We ran DFT-LDA on the (11-20) face of Pb2SeTe [R-3m] (6.6 Å film) and found that its surface energy is 0.6 J/m2.
When antimony triselenide [Pnma] is calculated with HSE06@PBE, the calculated VBM–CBM gap is 1.2 eV. In the lab, it shows a band gap of 1.2 eV (orthorhombic).
We ran DFT-LDA on a neutral titanium antisite on the molybdenum site (Ti_{Mo}) in Ti2MoNi [Fm-3m] (32-atom cell) and found that its DOS near EF (about ±0.4 eV) is 0.797 states/eV per atom.
We ran GGA-PBE on the (010) face of Li2GaAlO4 [C2/m] (4.3 Å film) and found that its electron affinity is 3.4 eV.
We ran r2SCAN meta-GGA on phosphorus on the sulfur site (P_{S}) (site 1 of 2) in lithium hydrogen sulfide [Pmc21] (1 in 8) and found that its total spin magnetic moment of the cell is 1 μ_B and its maximum spin magnetic moment on a single atom is 0.362 μ_B.
When a (110) film of HfCo (about 9 Å thick) is calculated with optB88-vdW, the calculated VBM–CBM gap is 0.0 eV.
We ran DFT-LDA on the (001) face of Pb3S2Se [Immm] (19.0 Å film) and found that its E_vac − EF is 4.3 eV.
We ran GGA-PBE on the (11-20) face of NaCrSSe [R3m] (5.5 Å film) and found that its calculated VBM–CBM gap is 0.0 eV.